First-principles data

BiSb3Se3STe2, nanosheet; PET-OMat-S (machine-learned potential); mixing energy relative to isostructural BiSb3Se4Te2 and BiSb3S4Te2 sheets 1.706 meV/atom